Within ωB97M-V/C-PCM//B3LYP-D4, the aqueous oxidation of the Si-Sb bond of SiH2(OH)-SbH2 (a cluster model of antimony-doped silicon) by ClO⁻ (concerted oxidation with 3 additional explicit waters, etchant concentration 1 mol L⁻¹) (remark: this method missed its lab check) is found to have a Gibbs energy change ΔG for forming the prereaction complex from the separated reactants at 25 °C of 22.7 kJ/mol, a Gibbs energy of the transition state relative to the separated reactants (Si-O forms, Sb-O forms, Si-Sb breaks and O-Cl breaks, 25 °C) of 38.8 kJ/mol and a Gibbs free energy of the product complex relative to the separated reactants at 25 °C of -397.1 kJ/mol. Within r²SCAN with half a core hole, an O atom (of a hydroxyl; neighbours Zn at 2.06 Å (which has 4 O), In at 2.23 Å (6 O), In at 2.31 Å (6 O); H at 0.980 Å; 0.98 Å from the defect) at interstitial H (charge +1; as a hydroxyl; nearest metals In at 2.6 Å, Zn at 2.6 Å, In at 2.7 Å, In at 3.1 Å and In at 3.2 Å) in amorphous In-Zn mixed oxide with a molar In-to-Zn ratio of 2:1 (broadening of 1 eV, energy axis shifted so the ZnO peak matches experiment) (remark: not checked against measurements; a learned potential made the glass; includes a lasting rearrangement of the glass) is found to have a σ_peak of the O K-edge absorption (single peak) of 1.16 Mb.